Ag1 Cu1 Li1 Ta1 Te4 (P222, #16) was studied in MS1, where its calculated electronic band gap equals 1.1 eV.
Within HSE06+D3(BJ), a sheet of ZrSHBr (R3m) (2 layers) is found to have a calculated electronic band gap of 1.4 eV.
Within r2SCAN meta-GGA, BaTiN2 (P4/nmm) is found to have a calculated electronic band gap of 1.0 eV.
Ba4SeSTe2 (Pmm2) was studied in DD-RSH-CAM, where its calculated electronic band gap equals 2.8 eV.
Within DFT (PBEsol), the (10-11) facet of O3 Sr1 Ti1 (R-3, #148) (4.4 Å thick film) is found to have a calculated electronic band gap of 3.6 eV. When bulk O3 Sr1 Ti1 (perovskite) is measured, the band gap is 3.2 eV (indirect, approximate).
Ge2 Lu2 O7 (C2/m, #12) was studied in HSE06 hybrid DFT, where its calculated electronic band gap equals 5.7 eV.
Ag3 K1 S4 Zr1 (P-43m, #215) was studied in r2SCAN meta-GGA, where its calculated electronic band gap equals 1.7 eV.
Within HLE17, Ga4SbAs3 (Amm2) (remark: doubtful: the gap is so narrow that the bands may be crossed or inverted) is found to have a calculated electronic band gap of 0.1 eV. When GaAs0.75Sb0.25 (alloy, F-43m) is measured, the band gap is 1.08 eV (film, 300 K, photoemission).